crystal & system & theory & remark & E$_{rel}$ (reference: polar phase) [meV per 10-atom cell] \\
\hline
a CuInP2S6-type monolayer of AgAlP2S6 & in a form with no polar shift, on the polar form's lattice & r²SCAN+rVV10 & not checked against measurements; it has no polar well & -0.01 \\